Q: What does r2SCAN meta-GGA give for MgPd5P2 [Immm, no. 71]?
A: The L* value is 79, the colour parameter a* is -3, the CIE 1976 b* coordinate is 15 and the metric chroma C*ab is 15.

Task: estimate the r²SCAN+rVV10 result for CuNb2S6 [C2/m, no. 12].
Answer: L* value 68, colour parameter a* -1, CIE 1976 b* coordinate 6 and metric chroma C*ab 6

Q: What does r2SCAN meta-GGA give for CaAgAs [P-62m]?
A: The L* value is 69, the colour parameter a* is -1, the CIE 1976 b* coordinate is -8 and the metric chroma C*ab is 8.

Task: estimate the r2SCAN meta-GGA result for L12 Ni3In.
Answer: L* value 85, colour parameter a* 0.00, CIE 1976 b* coordinate 12 and metric chroma C*ab 12

Q: What does r2SCAN meta-GGA give for Cu4Au3Zn2 [P-1, no. 2]?
A: The L* value is 88, the colour parameter a* is 4, the CIE 1976 b* coordinate is 20 and the metric chroma C*ab is 20.

Q: What does r²SCAN+rVV10 give for CdBiSb [P-1, no. 2]?
A: The L* value is 85, the colour parameter a* is 0.00, the CIE 1976 b* coordinate is 1 and the metric chroma C*ab is 1.

Task: estimate the r2SCAN meta-GGA result for Sc2Pt2Sn [C2/c, no. 15].
Answer: L* value 75, colour parameter a* 3, CIE 1976 b* coordinate 5 and metric chroma C*ab 6

Q: What does r2SCAN meta-GGA give for CoPaON [P4/mmm, no. 123]?
A: The L* value is 64, the colour parameter a* is -3, the CIE 1976 b* coordinate is 1 and the metric chroma C*ab is 3.